DFT results

HSEsol run on BCT-ZnO, Cu atom occupying a Zn lattice site, 25% Cu-doped finished: calculated widest DOS gap near the Fermi level E_F = 1.464 eV, calculated energy gap between occupied and unoccupied states = 1.464 eV, total magnetic moment per cell = 0.999 Bohr magnetons, maximum local spin moment = 0.806 Bohr magnetons [experiment: undoped ZnO (phase not stated): band gap 3.37 eV (bulk literature value)]
PBEsol run on Pt₂Ge (P31m), neutral Ge vacancy (site 1 of 2), in the platinum-rich limit, using a cell of 27 atoms finished: ΔE_f = 1.6 eV
BLYP run on ordered Hf₀.₅Zr₀.₅O₂(010) (Pc), t_film = 10.1 Å finished: calculated energy band gap = 3.5 eV
RPBE run on PtPd₂NiSi₄ (Pm), neutral Si vacancy (site 3 of 4), 32-atom supercell, referenced to the pure elements (remark: doubtful: it includes the strain energy of another functional's geometry) finished: ΔE_f = 0.9 eV